DFT results

crystal	symmetry	system	method	remark	formation energy [eV atom⁻¹]
monoclinic PdNi$_3$Ge$_4$	Pm	-	r2SCAN meta-GGA	doubtful: it includes the strain energy of another functional's geometry	-0.29
tetragonal MgIn$_3$	P4/mmm	initialized in the P4/mmm phase	DFT-LDA	-	-0.05
Cr3MoO12	I4mm	-	RPBE	doubtful: it relaxed to a cell whose proportions differ from the given one's by over 8%	-1.53
Fe5Co2Ni3	P2/m	-	PET-OMat-S (machine-learned potential)	-	-0.02
SnGe3	C2/m	-	PET-OMat-S (machine-learned potential)	-	0.04
TiAlO3	R3c	-	DFT (PBEsol)	-	-2.93
tetragonal Zr$_3$HfO$_8$	P$\bar{4}$m2	-	SevenNet-l3i5 (machine-learned potential)	-	-3.35
orthorhombic RuNiGe$_2$	Pmn2$_1$	-	PET-OMat-S+D3(BJ) (machine-learned potential)	-	-0.31
TiSeTe	-	atomically thin sheet	PW91	-	-0.83
orthorhombic PbSrHfSnO$_6$	Pmmm	-	DFT (PBE)	-	-2.32
Pb2STe	P3m1	-	SCAN	-	-0.45
tetragonal TiW	P4/mmm	-	r2SCAN meta-GGA	-	0.13